Calculated properties

Calculations on Ni3Sn4 (110) [C2/m, no. 12] (d_slab = 7.8 Å) with DFT-PBE yield a surface energy per unit area of 1.0 J m⁻².

Calculations on the (11-20) surface of Ga2CO [R3m] (9.9 Å film) with DFT-PBE (remark: doubtful: it includes the strain energy of another functional's geometry) yield a surface energy per unit area of 1.1 J m⁻².